Q: What does PBEsol ΔSCF on r²SCAN+rVV10 geometries give for a surface Mo atom (bonded to 10 Mo, and to 2 C and Co of the adsorbate; 0.1 Å below the adsorbate-free surface's top heavy atom) beside intact adsorbed CoCp(CO)2 on bare Mo(110) (coverage 0.89 per nm²) (remark: its lab check passed, but had no case like this)?
A: The molybdenum 3d5/2 electron binding energy below the Fermi level after calibration against a single experimental peak is 227.48 eV and the Mo 3d5/2 relative binding energy (substrate line set to zero) is -0.42 eV.